According to r²SCAN+rVV10, the (100) surface of Ag2HgSnTe2Se2 (space group C2) has an ionization energy of 5.1 eV.

According to r²SCAN, the (011̄2) surface plane of scandium indium fluoride (ScInF₆) (space group R3̄, #148) has an ionization energy of 9.9 eV.

At the r²SCAN+D4 level, the (001) surface plane of lithium yttrium iodide (LiYI₄) (space group P2/m, #10) shows an ionization energy of 6.7 eV.

At the r²SCAN level, pyrite-type MgSe₂ (100) shows an ionization energy of 5.7 eV.

According to r²SCAN, half-Heusler RhScTe (110) has an ionization energy of 3.6 eV.

According to r²SCAN, the (010) surface plane of silver zinc gallium sulfide (AgZnGaS₃) (space group Cm, #8) has an ionization energy of 6.1 eV.

According to r²SCAN, the (120) surface of Hg8Cd7NiO16 (space group C2/m) has an ionization energy of 5.0 eV.

According to r²SCAN+rVV10, RhSSb (100) (space group P2₁3, #198) has an ionization energy of 5.1 eV.

At the r²SCAN+rVV10 level, the (001) surface plane of copper scandium selenide (CuScSe₂) (space group C2/m, #12) shows an ionization energy of 4.8 eV.

At the r²SCAN+rVV10 level, the (112) surface of ZrMoO4 (space group I41/amd) shows an ionization energy of 5.5 eV.

At the r²SCAN+rVV10 level, the (001) surface of Pd2Se3 (space group Pmmn) shows an ionization energy of 4.9 eV.

According to r²SCAN+rVV10, LiO₆TaTe (001) (space group P4̄2₁m, #113) has an ionization energy of 7.2 eV.